DFT results

RPBE//r²SCAN+rVV10 gives the reaction O(surface) + F2(g) → 2 F(surface) + 1/2 O2(g) on reorganized form of the bare monoclinic ZrO2 (001) facet after removal of 8.4 O/nm² and addition of 2 F in place of each (simulation cell with a 1.07 nm² cross-section parallel to the surface) (remark: not checked against measurements; a rebuilt layer, which a real surface needn't reach) a ΔEr averaged over coverage from 0 to this value of -4.49 eV.
rev-vdW-DF2//r²SCAN+rVV10 gives the reaction S(g) → S(surface) on S/W(110) with 14.2 S atoms nm⁻² adsorbed on the originally clean surface (simulation cell with a 0.85 nm² cross-section parallel to the surface) (remark: r2SCAN+rVV10 missed its lab check; a rebuilt layer, which a real surface needn't reach) a ΔEr averaged over coverage from 0 to this value of -5.00 eV.
rev-vdW-DF2//r²SCAN+rVV10 predicts that the reaction HI(g) → I(surface) + 1/2 H2(g) on I/Rh(111) with 8.0 I atoms nm⁻² adsorbed on the originally clean surface (simulation cell with a 0.75 nm² cross-section parallel to the surface) (remark: r2SCAN+rVV10 missed its lab check; r2SCAN+rVV10's magnetism here may be an artefact) has a ΔEr averaged over coverage from 0 to this value of -1.43 eV.
rev-vdW-DF2//r²SCAN+rVV10 gives the reaction OH(surface) + HBr(g) → Br(surface) + H2O(g) on hydroxylated rutile-phase SnO2(110) with 4.7 and 4.7 nm⁻² of terminal and bridging OH respectively, after substituting Br for 9.3 nm⁻² of OH (simulation cell with a 1.29 nm² cross-section parallel to the surface) (remark: not checked against measurements; sensitive to the slab's thickness) a ΔEr averaged over coverage from 0 to this value of 0.10 eV and a coverage-averaged reaction energy, 7.0 nm⁻² → this coverage of 0.82 eV.
rev-vdW-DF2//r²SCAN+rVV10 gives the reaction H2S(g) → S(surface) + H2(g) on initially clean Si(100)-p(2×2) with buckled dimers after adsorption of 0.8 S atoms per nm² (simulation cell with a 1.18 nm² cross-section parallel to the surface) (remark: r2SCAN+rVV10 missed its lab check on metals) a ΔEr averaged over coverage from 0 to this value of -1.58 eV.
r²SCAN+rVV10 gives the reaction O(surface) + Cl2(g) → 2 Cl(surface) + 1/2 O2(g) on hexagonal La2O3(0001), initially bare, with 7.5 O per nm² each replaced by 2 Cl (simulation cell with a 1.20 nm² cross-section parallel to the surface) (remark: not checked against measurements; a rebuilt layer, which a real surface needn't reach) a ΔEr averaged over coverage from 0 to this value of -2.25 eV.
RPBE//r²SCAN+rVV10 gives the reaction 1/2 F2(g) → F(surface) on GaAs(110) surface carrying 3.0 adsorbed fluorine atoms per nm², with no adsorbates beforehand (simulation cell with a 1.35 nm² cross-section parallel to the surface) (remark: r2SCAN+rVV10 missed its lab check on metals; a rebuilt layer, which a real surface needn't reach) a ΔEr averaged over coverage from 0 to this value of -3.23 eV and a coverage-averaged reaction energy, 1.5 nm⁻² → this coverage of -3.60 eV.
RPBE//r²SCAN+rVV10 gives the reaction OH(surface) + HCl(g) → Cl(surface) + H2O(g) on surface obtained from hydroxylated MgO(111) (13.1 bridging OH per nm²) by 13.1 OH-to-Cl substitutions per nm² (simulation cell with a 0.92 nm² cross-section parallel to the surface) (remark: not checked against measurements; a rebuilt layer, which a real surface needn't reach) a coverage-averaged reaction energy, 9.8 nm⁻² → this coverage of 0.18 eV.
r²SCAN+rVV10 gives the reaction H(surface) + HF(g) → F(surface) + H2(g) on 4H-SiC(000-1) surface with every top-layer C capped by one H, after 9.2 H per nm² are exchanged for F (simulation cell with a 0.98 nm² cross-section parallel to the surface) (remark: this method missed its lab check on metals; a rebuilt layer, which a real surface needn't reach; on the hexagonally stacked one of this polytype's two terraces; this coverage is unstable against its neighbours, or a lower structure was missed) a ΔEr averaged over coverage from 0 to this value of 0.30 eV and a coverage-averaged reaction energy, 6.1 nm⁻² → this coverage of -0.17 eV.
RPBE//r²SCAN+rVV10 gives the reaction NH3(g) → N(surface) + 3/2 H2(g) on N/Mo(211) with 2.1 N atoms nm⁻² adsorbed on the originally clean surface (simulation cell with a 0.97 nm² cross-section parallel to the surface) (remark: r2SCAN+rVV10 missed its lab check; its electronic state is in doubt; r2SCAN+rVV10's magnetism here may be an artefact) a ΔEr averaged over coverage from 0 to this value of -0.30 eV.
HSE06//r²SCAN+rVV10 gives the reaction 1/2 O2(g) → O(surface) on InP(110) surface carrying 4.1 adsorbed oxygen atoms per nm², with no adsorbates beforehand (simulation cell with a 1.47 nm² cross-section parallel to the surface) (remark: r2SCAN+rVV10 missed its lab check on metals; a rebuilt layer, which a real surface needn't reach) a ΔEr averaged over coverage from 0 to this value of -2.90 eV and a coverage-averaged reaction energy, 2.0 nm⁻² → this coverage of -3.14 eV.
RPBE//r²SCAN+rVV10 gives the reaction 1/2 O2(g) → O(surface) on clean (100) surface of cubic TaN after uptake of 20.8 O atoms/nm² (simulation cell with a 0.77 nm² cross-section parallel to the surface) (remark: not checked against measurements; a rebuilt layer, which a real surface needn't reach; r2SCAN+rVV10's magnetism here may be an artefact; the slab may be too thin; the starting surface has a lower form) a ΔEr averaged over coverage from 0 to this value of -3.88 eV and a coverage-averaged reaction energy, 15.6 nm⁻² → this coverage of -4.54 eV.
r²SCAN+rVV10 gives the reaction OH(surface) + 1/2 Br2(g) → Br(surface) + 1/2 O2(g) + 1/2 H2(g) on AlN(10-10) whose top Al and N atoms carry one OH and one H respectively, after Br has displaced 2.2 OH per nm² (simulation cell with a 0.93 nm² cross-section parallel to the surface) (remark: not checked against measurements; the starting surface has a lower form) a ΔEr averaged over coverage from 0 to this value of 1.82 eV.
RPBE//r²SCAN+rVV10 gives the reaction H2O(g) → O(surface) + H2(g) on O/Ag(100) with 9.0 O atoms nm⁻² adsorbed on the originally clean surface (simulation cell with a 1.33 nm² cross-section parallel to the surface) (remark: r2SCAN+rVV10 missed its lab check; a rebuilt layer, which a real surface needn't reach) a ΔEr averaged over coverage from 0 to this value of 2.18 eV.
rev-vdW-DF2//r²SCAN+rVV10 gives the reaction Br(g) → Br(surface) on Br/Ir(100) with 0.9 Br atoms nm⁻² adsorbed on the originally clean surface (simulation cell with a 1.18 nm² cross-section parallel to the surface) (remark: r2SCAN+rVV10 missed its lab check) a ΔEr averaged over coverage from 0 to this value of -3.27 eV.